Computed values

We ran DFT (r2SCAN) on ordered Hf₀.₅Zr₀.₅V₅ [C2/m] (-0.8% biaxial strain in the (001) plane) and found that its DOS within ~0.4 eV of E_F is 1.566 states/eV per atom, its E_strain is 0.969 meV/atom and its average in-plane normal stress (+ tensile, − compressive) is -1.084 GPa.